rev-vdW-DF2//r2SCAN+rVV10 run on AlMe3 adsorbed on Ge(100)-(2×1), with one Cl on each dimer atom, coverage 0.78 per nm², intact (remark: not checked against measurements; at best metastable, as a reacted form is lower in r2SCAN+rVV10) finished: E(adsorbate/surface) − E(surface) − ½E(Al2Me6) = 0.09 eV
ωB97X-D3(BJ) run on gaseous BaBr, name: barium monobromide finished: net Hirshfeld charge on the Ba atom = 0.43 e, net Hirshfeld charge on the Br atom = -0.43 e, net Hirshfeld spin population at the Ba site = 0.98, net Hirshfeld spin population at the Br site = 0.02
ωB97M-V with measured sublimation enthalpies and rev-vdW-DF2's formation energy of the solid run on reaction 2 Ru(EtCp)2(g) + 3 SiH2Cl2(g) → Ru2Si3(s) + 4 cyclo[C(CHCH3)CHCHCHCH](g) + 2 H2(g) + 6 HCl(g) (remark: this method missed its lab check) finished: ΔrH(298 K) = 6.40 eV
r2SCAN ΔSCF on HSE06 geometries run on nitrided SiO2/4H-SiC (polar faces), added O atom (bonded to 1 C at 1.43 Å and 1 Si at 1.73 Å with an angle of 123°; 0.6 Å into the amorphous SiO2 from the interface at the C face (000-1) of 4H-SiC) at interstitial O (charge -2; 0.6 Å into the amorphous SiO2 from the interface at the C face (000-1) of 4H-SiC) in a stack (remark: atoms' shifts narrowly missed their lab check; one small model of the interface; a lower structure may be missing) finished: O 1s BE shift (reference: mean peak position inside the amorphous SiO2, defect absent) = -2.55 eV